HSE06+D3 run on titanyl bromide (TiOBr2) (C2/m, monoclinic) finished: enthalpy of formation = -1.97 eV atom⁻¹
r2SCAN run on tungsten manganese boride (WMnB) (Pnma, orthorhombic) finished: enthalpy of formation = -0.35 eV atom⁻¹
r2SCAN run on Zr8Pd4H (P-42m), no spin finished: enthalpy of formation = -0.51 eV atom⁻¹
r2SCAN run on Li2GeTeO6 (R3) finished: enthalpy of formation = -1.68 eV atom⁻¹
r2SCAN+rVV10 run on thallium tantalum oxide (TlTaO3) (Fd-3m, cubic) finished: enthalpy of formation = -2.51 eV atom⁻¹
r2SCAN run on Rh-Ir-Ga compound RhIrGa2 (Fm-3m, cubic) finished: enthalpy of formation = -0.59 eV atom⁻¹
r2SCAN+rVV10 run on Rb3TlAs2 (Ibam) finished: enthalpy of formation = -0.45 eV atom⁻¹
r2SCAN run on PbSiO4 (I41/amd, tetragonal) finished: enthalpy of formation = -1.86 eV atom⁻¹